Computed values

gaseous RuCpCl(CO), name: carbonylchloro(cyclopentadienyl)ruthenium
functional: ωB97X-D3(BJ)
Hirshfeld atomic charge of Ru: 0.31 e
net Hirshfeld charge on the C₅H₅ ligand: 0.07 e
Hirshfeld atomic charge of Cl: -0.34 e
Hirshfeld charge on the CO ligand: -0.04 e

gaseous Ru(C2H4)(CO)3⁺, doublet, cation of: tricarbonyl(ethylene)ruthenium
functional: ωB97X-D3(BJ)
Hirshfeld atomic charge of Ru: 0.38 e
Hirshfeld partial charge on the coordinated ethylene: 0.22 e
least positive Hirshfeld partial charge among the CO ligands: 0.12 e
most positive carbonyl ligand charge (Hirshfeld): 0.14 e
Hirshfeld spin density on Ru: 0.97
Hirshfeld spin population on the ethylene ligand: 0.01

gaseous Ru(CO)3(PMe3)⁻, doublet, anion of: tricarbonyl(trimethylphosphine)ruthenium
functional: ωB97X-D3(BJ)
Hirshfeld atomic charge of Ru: 0.01 e
net charge on each carbonyl ligand from Hirshfeld population analysis: -0.35 e
Hirshfeld charge on the trimethylphosphine ligand: 0.05 e
Hirshfeld spin density on Ru: 0.51
spin population per CO ligand (Hirshfeld): 0.14
PMe3 Hirshfeld spin population: 0.07

gaseous RuCl(CO)4⁻, singlet, anion of: tetracarbonylchlororuthenium
functional: ωB97X-D3(BJ)
Hirshfeld atomic charge of Ru: 0.14 e
Hirshfeld atomic charge of Cl: -0.43 e
least positive Hirshfeld partial charge among the CO ligands: -0.18 e
most positive carbonyl ligand charge (Hirshfeld): -0.17 e

gaseous Ru(dmae)2⁺, doublet, cation of: bis(2-dimethylaminoethoxo)ruthenium
functional: ωB97X-D3(BJ)
remark: a ground state's spin is unsure
Hirshfeld atomic charge of Ru: 0.57 e
Hirshfeld charge on each 2-dimethylaminoethoxo ligand: 0.22 e
Hirshfeld spin density on Ru: 0.86
Hirshfeld spin population on each 2-dimethylaminoethoxo ligand: 0.07

gaseous RuFCl2⁺, triplet, cation of: dichlorofluororuthenium
functional: ωB97X-D3(BJ)
remark: a ground state's spin is unsure
Hirshfeld atomic charge of Ru: 0.79 e
Hirshfeld atomic charge of F: -0.09 e
Hirshfeld charge on each Cl atom: 0.15 e
Hirshfeld spin density on Ru: 1.53
Hirshfeld spin density on F: 0.12
Hirshfeld Nα − Nβ for each Cl atom: 0.17

gaseous RuO(OH), name: hydroxooxoruthenium
functional: ωB97X-D3(BJ)
remark: a ground state's spin is unsure
Hirshfeld atomic charge of Ru: 0.46 e
Hirshfeld atomic charge of the terminal O on the Ru centre: -0.28 e
Hirshfeld partial charge of the OH fragment: -0.17 e
Hirshfeld spin density on Ru: 0.86
Hirshfeld Nα − Nβ for the terminal O on the central Ru: 0.13
Hirshfeld spin population on the hydroxo ligand: 0.01

gaseous Ru(C2H4)(CO)4⁻, doublet, anion of: tetracarbonyl(ethylene)ruthenium
functional: ωB97X-D3(BJ)
Hirshfeld atomic charge of Ru: 0.22 e
Hirshfeld partial charge on the coordinated ethylene: -0.35 e
least positive Hirshfeld partial charge among the CO ligands: -0.34 e
most positive carbonyl ligand charge (Hirshfeld): -0.18 e
Hirshfeld spin density on Ru: 0.22
Hirshfeld spin population on the ethylene ligand: 0.06

gaseous Ru(cod)(CO), name: carbonyl(1,5-cyclooctadiene)ruthenium
functional: ωB97X-D3(BJ)
Hirshfeld atomic charge of Ru: 0.30 e
Hirshfeld charge on the 1,5-cyclooctadiene ligand: -0.18 e
Hirshfeld charge on the CO ligand: -0.12 e

gaseous Ru(CO)4(PMe3)⁺, doublet, cation of: tetracarbonyl(trimethylphosphine)ruthenium
functional: ωB97X-D3(BJ)
Hirshfeld atomic charge of Ru: 0.24 e
least positive Hirshfeld partial charge among the CO ligands: 0.05 e
most positive carbonyl ligand charge (Hirshfeld): 0.09 e
Hirshfeld charge on the trimethylphosphine ligand: 0.47 e
Hirshfeld spin density on Ru: 0.61
min. Hirshfeld spin on one CO ligand: 0.06

gaseous RuH(CO)3⁻, singlet, anion of: tricarbonylhydridoruthenium
functional: ωB97X-D3(BJ)
Hirshfeld atomic charge of Ru: 0.02 e
Hirshfeld atomic charge of H: -0.18 e
least positive Hirshfeld partial charge among the CO ligands: -0.29 e
most positive carbonyl ligand charge (Hirshfeld): -0.25 e

gaseous RuClBr2, name: dibromochlororuthenium
functional: ωB97X-D3(BJ)
Hirshfeld atomic charge of Ru: 0.43 e
Hirshfeld atomic charge of Cl: -0.19 e
lowest Br Hirshfeld atomic charge: -0.16 e
maximum Hirshfeld partial charge among the Br atoms: -0.08 e
Hirshfeld spin density on Ru: 2.33
Hirshfeld spin density on Cl: 0.23

gaseous Ru(MeCp)H⁺, doublet, cation of: hydrido(methylcyclopentadienyl)ruthenium
functional: ωB97X-D3(BJ)
Hirshfeld atomic charge of Ru: 0.59 e
total Hirshfeld charge of the CH₃C₅H₄ fragment: 0.47 e
Hirshfeld atomic charge of the terminal H on the Ru centre: -0.06 e
Hirshfeld spin density on Ru: 0.84
Hirshfeld spin population of the methylcyclopentadienyl group: 0.09
Hirshfeld Nα − Nβ for the terminal H on the central Ru: 0.07

gaseous Ru(CO)4(NH3)⁻, doublet, in loosely held pieces, anion of: amminetetracarbonylruthenium
functional: ωB97X-D3(BJ)
Hirshfeld atomic charge of Ru: 0.06 e
Hirshfeld spin density on Ru: 0.33

gaseous RuO2Br⁻, singlet, anion of: bromodioxoruthenium
functional: ωB97X-D3(BJ)
Hirshfeld atomic charge of Ru: 0.32 e
Hirshfeld charge on each O atom: -0.45 e
Hirshfeld atomic charge of Br: -0.43 e

gaseous Ru(CO)5, name: pentacarbonylruthenium
functional: ωB97X-D3(BJ)
Hirshfeld atomic charge of Ru: 0.19 e
least positive Hirshfeld partial charge among the CO ligands: -0.07 e
most positive carbonyl ligand charge (Hirshfeld): 0.01 e